{"formula": "fluorine-terminated m-HfO₂(1̄11) with a F surface density of 18.3 nm⁻²", "case": "reaction Hf(TMEDA)* + 4 F* → Hf vacancy + HfF4(TMEDA)(g) (TMEDA = tetramethylethylenediamine) at a top Hf atom (originally bonded to already come out onto the surface, 6.3 Å from its site, and has 6 F), for a reconstructed variant of the surface, lateral cell area 1.31 nm²", "xc": "r2SCAN+rVV10", "remark": "not checked against measurements; the surface has many rebuilt forms, and lower ones may exist; the surface is metastable, as it has a lower form", "desorption energy of the etch product [eV]": 3.62}
{"formula": "α-AlF3(01-12) at its fivefold site", "case": "reaction AlI* + 2 F* → Al vacancy + AlF2I(g) at a top Al atom (originally bonded to 5 F), 1.92 nm² cell", "xc": "r2SCAN+rVV10", "remark": "not checked against measurements; a state may be metastable", "desorption energy of the etch product [eV]": 4.96}
{"formula": "fluorinated α-Al₂O₃(0001) with 15.3 F/nm²", "case": "reaction Al(dmae)2* + F* → Al vacancy + AlF(dmae)2(g) (dmae = 2-dimethylaminoethoxide) at a top Al atom (originally bonded to 3 O and 3 F), A = 1.37 nm² per surface cell", "xc": "ωB97M-V//r2SCAN+rVV10", "remark": "not checked against measurements; a state may be metastable", "desorption energy of the etch product [eV]": 3.26}